Computed values

- h-BN, +1.6% uniaxial strain along [11-20], other dimensions held: rev-vdW-DF2 mean distance to the nearest neighbour 1.453 Å, shortest distance from B to its first shell of neighbours 1.453 Å, longest distance from B to its first shell of neighbours 1.464 Å
- TaNbO4 in P21/c, on the lattice of TaIrO4: DFT-PBE mean distance to the nearest neighbour 2.032 Å, mean distance from the Nb site to its 6 nearest neighbours 2.069 Å
- WP2 in C2/m, +4.5% shear strain between [010] and [001]: DFT-r2SCAN mean distance to the nearest neighbour 2.382 Å, shortest distance from P to its first shell of neighbours 2.189 Å, longest distance from P to its first shell of neighbours 2.786 Å
- C2HfSi in Cm, -3% biaxial strain in the (001) plane, other dimensions held: DFT (LDA) mean distance to the nearest neighbour 1.933 Å, shortest distance from Hf to its first shell of neighbours 2.050 Å, longest distance from Hf to its first shell of neighbours 2.360 Å
- GeHfO8Si2 in Imm2, +2% biaxial strain in the (001) plane, other dimensions held: DFT-PBEsol mean distance to the nearest neighbour 1.826 Å, shortest distance from Si to its first shell of neighbours 1.763 Å, longest distance from Si to its first shell of neighbours 2.061 Å
- BiInSb2Te6, freestanding sheet, -1.2% biaxial strain in its plane: DFT-PBEsol mean distance to the nearest neighbour 2.967 Å, height between the outermost atoms 7.436 Å, shortest distance from Bi to its first shell of neighbours 2.963 Å, longest distance from Bi to its first shell of neighbours 3.213 Å
- AsInPt2Y in P4/nmm, on the lattice of YPt2InSb: DFT-PBEsol mean distance to the nearest neighbour 2.760 Å, mean distance from the As site to its 4 nearest neighbours 2.553 Å
- AsGa2Sb in P-4m2, +3% biaxial strain in the (100) plane, other dimensions held: DFT (LDA) mean distance to the nearest neighbour 2.561 Å, shortest distance from As to its first shell of neighbours 2.507 Å, longest distance from As to its first shell of neighbours 2.539 Å
- ReS2Se2Ti, freestanding sheet: DFT-PBEsol mean distance to the nearest neighbour 2.411 Å, height between the outermost atoms 3.196 Å, lattice constant a 3.223 Å, lattice constant b 5.671 Å, mean distance from the Ti site to its 6 nearest neighbours 2.467 Å
- HfO8Zr3 in Amm2, -4.5% uniaxial strain along [001], other dimensions held: DFT-PBE mean distance to the nearest neighbour 2.089 Å, shortest distance from Hf to its first shell of neighbours 2.081 Å, longest distance from Hf to its first shell of neighbours 2.082 Å
- Ba2TiO4 in I4/mmm, on the lattice of Ba2HfO4: DFT-PBE mean distance to the nearest neighbour 2.255 Å, mean distance from the Ti site to its 6 nearest neighbours 2.055 Å
- Ta2O5 in Pmmn, -2.25% biaxial strain in the (100) plane, other dimensions held: DFT-PBE mean distance to the nearest neighbour 1.923 Å, shortest distance from Ta to its first shell of neighbours 1.888 Å, longest distance from Ta to its first shell of neighbours 2.183 Å
- NbSe8Zr3 in Pmm2, on the lattice of NbMo3Se8: r2SCAN+D3(BJ) mean distance to the nearest neighbour 2.597 Å, mean distance from the Zr site to its 6 nearest neighbours 2.620 Å
- MnFe in P4/mmm, on the lattice of MnGa: DFT-PBE mean distance to the nearest neighbour 2.650 Å, mean distance from the Fe site to its 12 nearest neighbours 2.669 Å
- Cd5S2SeTe2 in I-4m2, +2.4% uniaxial strain along [001], other dimensions held: DFT-PBE mean distance to the nearest neighbour 2.707 Å, shortest distance from Te to its first shell of neighbours 2.855 Å, longest distance from Te to its first shell of neighbours 2.856 Å
- SiO2 in Fd-3m, +3.6% uniaxial strain along [001], other dimensions held: DFT-r2SCAN mean distance to the nearest neighbour 1.622 Å, shortest distance from Si to its first shell of neighbours 1.622 Å, longest distance from Si to its first shell of neighbours 1.622 Å
- InN4Sc2Y in I-4m2, +1.5% biaxial strain in the (001) plane, other dimensions held: DFT-r2SCAN mean distance to the nearest neighbour 2.263 Å, shortest distance from Y to its first shell of neighbours 2.365 Å, longest distance from Y to its first shell of neighbours 2.403 Å
- Bi2S3 in Pnma, on the lattice of Bi2Se3: DFT-PBE mean distance to the nearest neighbour 2.639 Å, mean distance from the S site to its first shell of neighbours 2.913 Å
- B2Ir3Pt3Ta2 in P4mm, on the lattice of Hf2Ir3Pt3B2: DFT-PBE mean distance to the nearest neighbour 2.217 Å, mean distance from the Ta site to its first shell of neighbours 2.980 Å
- Nb2S3Se, freestanding sheet: DFT (LDA) mean distance to the nearest neighbour 2.465 Å, height between the outermost atoms 3.266 Å, lattice constant a 3.312 Å, lattice constant b 5.738 Å, mean distance from the Nb site to its 6 nearest neighbours 2.480 Å
- ZrVWC2 in R3m, +2.4% biaxial strain in the (0001) plane, other dimensions held: DFT-PBEsol mean distance to the nearest neighbour 2.148 Å, shortest distance from Zr to its first shell of neighbours 2.241 Å, longest distance from Zr to its first shell of neighbours 2.241 Å
- KLaBi in I4/mmm, +6.75% shear strain between [001] and [100]: DFT-PBE mean distance to the nearest neighbour 3.508 Å, shortest distance from Bi to its first shell of neighbours 3.382 Å, longest distance from Bi to its first shell of neighbours 3.948 Å
- AlBO3 in R-3c, on the lattice of FeBO3: DFT-PBEsol mean distance to the nearest neighbour 1.522 Å, mean distance from the Al site to its 6 nearest neighbours 2.007 Å
- CuPd2Sn in P21/m, on the lattice of Ag2CuSn: DFT-PBEsol mean distance to the nearest neighbour 2.733 Å, mean distance from the Pd site to its 12 nearest neighbours 2.914 Å